Simulation summary

Crystal, Case, Method, Remark, Energy of segregation from the same kind of site in bulk NiAl to the most stable site (negative if bound) [eV]
Cl substituting for Ni at the Σ7 (321)[-111] symmetric tilt grain boundary in CsCl-type NiAl, 1.09 solute atoms per nm², RPBE, not checked against measurements, -1.27